Simulation summary

NaLaZr2O6 [Imm2], N incorporated on the O sublattice (site 2 of 3), 1 in every 18 substituted by AM05 => net spin moment of the cell 1 μB, largest spin moment on one atom 0.789 μB
stannite CuZn2GaS4, Sn incorporated on the Ga sublattice, 1 in every 4 substituted by WC (remark: doubtful) => net spin moment of the cell 0.000 μB, largest spin moment on one atom 0.000 μB
In2BAlN4 [I-4], Cd incorporated on the In sublattice (site 2 of 2), 1 in every 10 substituted by PBEsol (remark: doubtful: the moment doesn't fit the electron count, so bands are partly filled on this k-mesh) => net spin moment of the cell 0.852 μB, largest spin moment on one atom 0.081 μB
ordered In0.25Ga0.75Se [P3m1], Sn incorporated on the In sublattice (site 2 of 2), 1 in every 6 substituted by LDA (remark: doubtful) => net spin moment of the cell 0.234 μB, largest spin moment on one atom 0.063 μB
Zn2HfSnO6 [R3], neutral Zn monovacancy (site 2 of 2), calculated in a cell of 40 atoms by PBE => net spin moment of the cell 2 μB, largest spin moment on one atom 0.205 μB
HfSiC2 [R3m], In incorporated on the Si sublattice, 14.3% In doping by PBEsol (remark: doubtful) => net spin moment of the cell 0.333 μB, largest spin moment on one atom 0.017 μB
ordered W0.5Mo0.5S1.5Se0.5 [P3m1], As incorporated on the Se sublattice, 1 in every 4 substituted by LDA (remark: doubtful) => net spin moment of the cell 0.000 μB, largest spin moment on one atom 0.000 μB
InAl5N6 [Cm], neutral N monovacancy (site 5 of 6), calculated in a cell of 36 atoms by PBE (remark: doubtful) => net spin moment of the cell 0.326 μB, largest spin moment on one atom 0.025 μB
CdI2-type magnesium bromide, In incorporated on the Mg sublattice, -0.5% equibiaxial strain parallel to (0001), In doping level 11.1% by PBEsol (remark: doubtful) => net spin moment of the cell 0.481 μB, largest spin moment on one atom 0.122 μB
NiBi2SnO6 [R3], neutral Bi monovacancy (site 1 of 2), calculated in a cell of 30 atoms by PBEsol (remark: doubtful) => net spin moment of the cell 3 μB
W2MoS3Se3, P incorporated on the Se sublattice (site 3 of 3) in a sheet, 16.7% P doping by r2SCAN (remark: doubtful: the moment doesn't fit the electron count, so bands are partly filled on this k-mesh) => net spin moment of the cell 0.557 μB, largest spin moment on one atom 0.080 μB
ordered Ge1.5Si1.5N4 [Cc], Ga incorporated on the Ge sublattice (site 1 of 3), 1 in every 6 substituted by HSE03 (remark: doubtful) => net spin moment of the cell 0.000 μB, largest spin moment on one atom 0.213 μB